Calculated properties

interstitial O at the coincidence interface of RuAl(110) with O-terminated α-quartz SiO2(0001), one solute atom per 1.26 nm², matched at 10:6 surface cells, rotated by 0°, SiO2 strained by 1.1% and -1% by r²SCAN (remark: this method missed its lab check; an idealized interface, with no sites tried inside the SiO2; the partner has distorted; may not be fully relaxed; the host has moments that may be an artifact; the interface was relaxed in a higher electronic state; the conductor would break within itself first; the fracture surfaces are metastable; the bare oxygen-rich face may have a lower form) → solute-induced change in the work of separation per solute atom in the Rice-Wang model, solute on the RuAl side after fracture (negative = embrittling) -0.93 eV, shift in the work of separation per unit interface area due to segregation, for cleavage leaving the solute on RuAl -0.12 J/m²
m-zirconium oxide, scandium–nitrogen complex (Sc_{Zr}–N_{O}), charge +1, spin 1/2, on the O site with 3 Zr at a mean 2.09 Å, about C1 symmetry, nucleus: Sc with 6 O at 2.06 to 2.27 Å and 1 N at 2.13 Å, part of the defect, 2.13 Å from the atom with the most spin by PBEsol on HSE06 geometries (remark: not checked against measurements) → CQ(⁴⁵Sc) 22.0 MHz
amorphous Ga-Zn oxide (Ga:Zn = 1:5), O atom (bonded to 1 Ga and 3 Zn; 2.72 Å from the defect) at interstitial H (charge -1; as H on metal; nearest metals Zn at 1.7 Å, Zn at 2.0 Å, Zn at 2.4 Å, Zn at 2.5 Å and Zn at 2.9 Å) by LAK on r2SCAN geometries (remark: such values missed their lab check; a learned potential made the glass; usually not the lowest form at this charge) → nuclear quadrupole coupling constant C_Q of ¹⁷O -1.51 MHz
Si on C's site near the interface of nitrided SiO2 on the polar faces of 4H-SiC, 3.1 Å into the 4H-SiC from interface 2, the C face, (000-1), of 4H-SiC against nitrided SiO2, at a site bonded to 4 Si by HSE (remark: one site in one model; not converged with the cell's size; this method missed its lab check) → effective correlation energy U_eff at charge state 0 2.62 eV
Si(100)-(2×1):H with one H per dimer atom, etch step Br2(g) → Br (held as an anion, near the surface but with no covalent bond to it) + Br (on a further Si and its neighbour Si), with the surface's Si-Si parted (the first reaction of Br2 near the Si-Si dimer bond of (*Si)2(*SiH)SiBr), 1.18 nm² cell by rev-vdW-DF2//r2SCAN+rVV10 (remark: r2SCAN+rVV10 missed its lab check on barriers; another bond may react more easily) → Ea (from the adsorbed state) 0.26 eV, ETS (relative to separated reactants) -0.16 eV, reverse barrier height -0.03 eV, effective barrier (largest energy rise from an earlier to a later state along the pathway) 0.29 eV
otherwise clean Si0.5Ge0.5(001)-2×1, strained to the lattice of Si (−2.0%), reaction SnH2* → SnH* + H* (decomposition of an adsorbed fragment; the group's H moves to a surface Si atom that is two bonds from its site) bridging the two atoms of one dimer (Si and Si), 2.36 nm² cell by rev-vdW-DF2//r2SCAN+rVV10 (remark: not checked against measurements; one random arrangement of the alloy) → reaction energy ΔE -0.73 eV
model 3 of the SiO₂/Si(001) interface, Si dangling bond (backed by three Si, a centre of the Pb family) near the interface, 0.9 Å into the Si from interface 1, total charge 0, reaction: Si-H + NH3 → Si-NH2 + H2 by r²SCAN (remark: one path at one site in one model; not checked against measurements) → initial-state energy EIS referenced to the isolated neutral passivated dangling bond and NH₃(g) -0.05 eV, relative energy of the transition structure (zero: neutral passivated defect alone + gaseous NH₃) 1.29 eV, final-state energy relative to the isolated neutral passivated site and gas-phase NH₃ 0.14 eV
amorphous SiO₂ with a surface OH density of 4.1 nm⁻², band of the O-H stretch of OH bonded to Si (2 modes per cell) at the reacting site after the step O-H* + O-HfBr3* → (O)2HfBr2* + HBr (earlier: HfBr4 binds at O-H and loses Br as HBr), 1.5 nm² cell by rev-vdW-DF2 (remark: such values missed their lab check in r2SCAN+rVV10; one small patch, and a learned potential made the glass; the product may have lower forms) → intensity-weighted average harmonic wavenumber 3688 1/cm